DFT results

| Crystal | Space group | Case | Theory | Net spin on all the Ga atoms [electrons] | Net spin on all the O atoms [electrons] | Net spin on all the Re atoms [electrons] |
|---|---|---|---|---|---|---|
| beta-Ga2O3 | C2/m | Re on Ga's site, charge +2, spin 1, on the Ga site with 6 O at a mean 2.00 Å, about C1 symmetry | HSE06 | 0.06 | 0.43 | 1.51 |